Formula  Symmetry  System  Theory  Remark  log10 of the vacancy-to-host-atom ratio at which half of the bromine is trapped at 100 °C  log10 of the vacancy-to-host-atom ratio at which half of the bromine is trapped at 400 °C  log10 of the vacancy-to-host-atom ratio at which half of the bromine is trapped at 800 °C
cubic RuSi  No. 221  Br bound to the Ru vacancy  r2SCAN+rVV10 on rescaled r2SCAN geometries  not checked against measurements; the small cell strains the interstitial, raising its energy  -70.6  -39.6  -25.0